First-principles data

a 5-layer stack of WSe2 in AbA CaC AbA BcB CaC stacking, sites lettered from the bottom, anions in capitals by r2SCAN+rVV10 (remark: not checked against measurements) => mean electrostatic potential at layer 5's atoms minus layer 4's (from the bottom) -54.9 mV, electron transfer upward from layer 4 to layer 5 1.50 ×10¹² cm⁻²
5-layer stack of WS2 in AbA CaC AbA BaB AbA stacking, sites lettered from the bottom, anions in capitals by r2SCAN+rVV10 (remark: not checked against measurements) => mean electrostatic potential at layer 5's atoms minus layer 4's (from the bottom) -6.9 mV, electron transfer upward from layer 4 to layer 5 0.07 ×10¹² cm⁻²